Relaxed structures from a DFT study of gaseous Zr(NMe2)3(O2CH); name: tris(dimethylamido)(formato)zirconium

They can include metastable forms and fragments. An ion may have rearranged or come apart. Learned potentials proposed many of the starting structures.

The cation of Zr(NMe2)3(O2CH) (7 C, 19 H, 3 N, 2 O and 1 Zr atoms, charge +1, doublet), relaxed in ωB97X-D3(BJ):
32
pbc="F F F"
Zr -0.42 0.537 -0.337
C 0.614 0.709 2.863
N 0.616 -0.004 1.613
C 1.368 -1.234 1.617
H 1.647 0.837 3.232
H 0.077 0.107 3.621
H 0.122 1.683 2.757
H 1.048 -1.879 2.455
H 2.441 -1.008 1.766
H 1.247 -1.776 0.67
C 1.855 -0.523 -2.274
N 1.222 0.484 -1.44
C 1.921 1.765 -1.408
H 2.875 -0.751 -1.917
H 1.272 -1.456 -2.263
H 1.927 -0.182 -3.321
H 1.398 2.478 -0.739
H 1.964 2.23 -2.408
H 2.949 1.658 -1.022
C -1.499 -2.371 -0.989
N -1.586 -1.062 -0.365
C -2.809 -0.839 0.401
H -1.525 -3.174 -0.231
H -0.562 -2.466 -1.557
H -2.336 -2.533 -1.689
H -2.8 0.167 0.865
H -2.913 -1.571 1.22
H -3.705 -0.894 -0.24
O -0.99 2.352 0.786
C -1.625 2.807 -0.222
O -1.654 2.122 -1.282
H -2.14 3.783 -0.162

The anion of Zr(NMe2)3(O2CH) (7 C, 19 H, 3 N, 2 O and 1 Zr atoms, charge -1, doublet), relaxed in ωB97X-D3(BJ):
32
pbc="F F F"
Zr -0.103 -0.351 0.552
C 1.849 1.96 -0.201
N 1.711 0.751 0.575
C 2.985 0.323 1.096
H 0.877 2.257 -0.631
H 2.218 2.822 0.406
H 2.567 1.848 -1.047
H 3.744 0.159 0.293
H 2.875 -0.624 1.646
H 3.433 1.07 1.794
C -1.611 2.402 0.954
N -1.629 1.105 0.327
C -2.914 0.824 -0.262
H -0.631 2.587 1.427
H -2.388 2.511 1.747
H -1.788 3.232 0.229
H -3.182 1.545 -1.071
H -2.919 -0.184 -0.71
H -3.748 0.863 0.478
C 0.274 -2.832 -1.442
N -0.216 -1.493 -1.235
C -0.57 -0.87 -2.487
H 1.153 -2.867 -2.129
H -0.496 -3.503 -1.892
H 0.586 -3.278 -0.484
H -0.903 0.169 -2.321
H 0.281 -0.835 -3.207
H -1.399 -1.401 -3.013
O 0.91 -2.212 1.834
C -0.009 -2.067 2.669
O -0.914 -1.186 2.534
H -0.048 -2.725 3.567

The neutral form of Zr(NMe2)2(O2CH) (5 C, 13 H, 2 N, 2 O and 1 Zr atoms, doublet), relaxed in ωB97X-D3(BJ):
23
pbc="F F F"
Zr 0.012 -0.552 0.263
C -0.751 0.768 -2.407
N -0.961 -0.343 -1.502
C -1.901 -1.328 -1.994
H -0.379 0.431 -3.394
H -1.68 1.347 -2.577
H 0.002 1.463 -1.997
H -2.018 -2.148 -1.262
H -1.568 -1.779 -2.949
H -2.907 -0.894 -2.158
C 1.007 2.458 0.786
N 0.912 1.054 1.112
C 1.611 0.696 2.333
H 0.589 3.094 1.591
H 2.056 2.774 0.623
H 0.443 2.682 -0.134
H 1.212 1.23 3.217
H 2.697 0.901 2.268
H 1.505 -0.388 2.539
O 0.956 -2.602 0.623
C 0.03 -2.9 1.427
O -0.879 -2.062 1.697
H 0.009 -3.904 1.898

The cation of Zr(NMe2)2(O2CH) (5 C, 13 H, 2 N, 2 O and 1 Zr atoms, charge +1, singlet), relaxed in ωB97X-D3(BJ):
23
pbc="F F F"
Zr -0.584 0.126 -0.098
C -1.197 -2.551 0.691
N -0.063 -1.628 0.603
C 1.212 -2.202 1.017
H -1.055 -3.421 0.029
H -2.135 -2.048 0.382
H -1.345 -2.904 1.724
H 1.464 -3.076 0.394
H 1.171 -2.523 2.071
H 2.02 -1.463 0.914
C 2.18 1.605 0.174
N 0.75 1.562 -0.105
C 0.177 2.848 -0.51
H 2.396 2.301 1.002
H 2.739 1.936 -0.717
H 2.549 0.608 0.46
H 0.633 3.21 -1.446
H -0.913 2.753 -0.687
H 0.312 3.61 0.274
O -1.511 -0.074 -2.06
C -2.615 0.317 -1.575
O -2.672 0.609 -0.33
H -3.514 0.406 -2.209

The anion of Zr(NMe2)2(O2CH) (5 C, 13 H, 2 N, 2 O and 1 Zr atoms, charge -1, singlet), relaxed in ωB97X-D3(BJ):
23
pbc="F F F"
Zr 0.002 -0.794 0.382
C -0.297 0.693 -2.319
N -0.835 -0.337 -1.464
C -1.942 -1.03 -2.072
H 0.037 0.292 -3.301
H -1.041 1.495 -2.532
H 0.582 1.167 -1.851
H -2.318 -1.819 -1.401
H -1.655 -1.516 -3.033
H -2.794 -0.349 -2.295
C 0.375 2.255 0.872
N 0.849 0.929 1.179
C 1.916 0.941 2.147
H 0.025 2.797 1.779
H 1.164 2.887 0.401
H -0.48 2.212 0.176
H 1.604 1.408 3.109
H 2.806 1.504 1.786
H 2.246 -0.087 2.371
O -0.592 -3.048 0.392
C -0.062 -3.184 1.526
O 0.496 -2.23 2.134
H -0.085 -4.186 2.012
